{"compound": "Ga₆AlP₄As₃", "space_group": "No. 44", "system": "Ge substitutional on P (GeP) (site 2 of 4), substituted fraction x = 1/8", "method": "hybrid DFT (HSE06)", "substitutional energy [eV]": 1.87}
{"compound": "Zr₃Mo₃N₄", "space_group": "No. 155", "method": "MS-PBEl", "mean density of states in a window of roughly ±0.4 eV centred on EF [states/eV per atom]": 0.482}